Within rSCAN, Mg3In2Si3 [Immm] is found to have a DOS within ~0.2 eV of EF of 0.347 states/eV per atom.

Within HSE06, Mo (uniaxial [001] strain of +1.2%) is found to have a DOS within ~0.2 eV of EF of 0.428 states/eV per atom and a ⟨vF⟩ of 10.07 10⁵ m/s.

Within r2SCAN, orthorhombic Zr3Ir2PdZnIn2 [Amm2] is found to have a DOS within ~0.2 eV of EF of 0.530 states/eV per atom.

Within r2SCAN, orthorhombic barium osmium nitride (BaOsN3) [Pmc2_1] is found to have a DOS within ~0.2 eV of EF of 0.173 states/eV per atom.

monoclinic Ge3Si4C3 [Cm] was studied in r2SCAN, where its DOS within ~0.2 eV of EF equals 0.084 states/eV per atom.

Within r2SCAN, F [I4/mmm] is found to have a DOS within ~0.2 eV of EF of 0.531 states/eV per atom and a ⟨vF⟩ of 7.006 10⁵ m/s.

Within sX-LDA, tetragonal Mg-Pt-Al compound MgPt2Al [P4/mmm] (uniaxial [001] strain of +1%) is found to have a DOS within ~0.2 eV of EF of 0.290 states/eV per atom and a ⟨vF⟩ of 7.846 10⁵ m/s.

Sc6TeSe [Amm2] was studied in rMS-RPBEl, where its DOS within ~0.2 eV of EF equals 1.080 states/eV per atom.